DFT results

[r2SCAN] monoclinic V₂H [C2/m] (remark: elastically unstable): single-crystal elastic constant C44 = 26.2 GPa, single-crystal elastic constant C55 = 114 GPa, single-crystal elastic constant C66 = 24.4 GPa, single-crystal elastic constant C15 = -31.3 GPa, single-crystal elastic constant C25 = 14.4 GPa, single-crystal elastic constant C35 = -13.9 GPa
[r2SCAN+rVV10] AuGa5Te8 [C2]: volume per atom = 30.5 Å3/atom
[r2SCAN] Cu4MnS4 [I-42m] (remark: metallic, and in good metals electrons carry most of the heat): ratio of bulk to shear moduli (K/G) = 2.46, longitudinal sound velocity = 5.13 km/s, shear sound velocity = 2.63 km/s, v_m = 2.95 km/s, Debye temperature (Θ_D) = 343 K, minimum lattice thermal conductivity = 0.88 W/m·K
[r2SCAN+U+rVV10] monoclinic TlMoHBr₆ [C2]: nearest-neighbour bond length d(H–Br) = 1.70 angstrom, nearest-neighbour bond length d(Mo–Br) = 2.59 angstrom, nearest-neighbour bond length d(Tl–Br) = 2.87 angstrom
[r2SCAN] orthorhombic Hf₂GeSi [Amm2]: single-crystal elastic constant C44 = 76.6 GPa, single-crystal elastic constant C55 = 62.8 GPa, single-crystal elastic constant C66 = 155 GPa
[r2SCAN] trigonal Ni₂AlSi₂ [P3̄m1] (remark: metallic, and in good metals electrons carry most of the heat): ratio of bulk to shear moduli (K/G) = 2.67, longitudinal sound velocity = 6.92 km/s, shear sound velocity = 3.46 km/s, v_m = 3.88 km/s, Debye temperature (Θ_D) = 498 K, minimum lattice thermal conductivity = 1.4 W/m·K
[r2SCAN] orthorhombic Rh₂InGe [Pmmn]: plasma frequency = 4.74 eV, √⟨v_F²⟩ = 6.47 ×10⁵ m/s, product of electrical resistivity ρ and carrier mean free path λ = 15.2 ×10⁻¹⁶ Ω m², ω_p,min = 3.73 eV, largest principal value of ω_p = 5.18 eV, resistivity × MFP along the best axis = 12.0 ×10⁻¹⁶ Ω m²
[r2SCAN+rVV10] cubic BaO [Pm3̄n]: bulk modulus K = 45 GPa; vs lab value: BaO (halite, Fm-3m): bulk modulus = 66.2 GPa (isothermal)
[r2SCAN+U] orthorhombic bixbyite Mn₂O₃: mean net atomic charge of Mn from Bader analysis = 1.83 e, mean net atomic charge of O from Bader analysis = -1.22 e
[HSE06] orthorhombic EuMgGe [Pnma]: calculated bandgap E_g for a single spin orientation = 0.44 eV
[r2SCAN] Y4AuCSb [Cmcm]: principal EFG component V_zz at the C site = 0.78 ×10²¹ V/m², electric field gradient asymmetry η at the carbon nucleus = 0.49, principal EFG component V_zz at the Sb site = -10.1 ×10²¹ V/m², electric field gradient asymmetry η at the antimony nucleus = 0.00, Sb quadrupolar coupling magnitude = 133 MHz, highest-frequency Sb NQR line = 39.8 MHz
[r2SCAN+rVV10] monoclinic AgCuSe [Cm]: occupation n_4d per Ag atom = 9.8, silver 4d band centre (filled states only, valence band top at zero) = -4.61 eV, occupation n_3d per Cu atom = 9.7, copper 3d band centre (filled states only, valence band top at zero) = -2.58 eV, occupation n_4p per Se atom = 4.8, selenium 4p band centre (filled states only, valence band top at zero) = -3.40 eV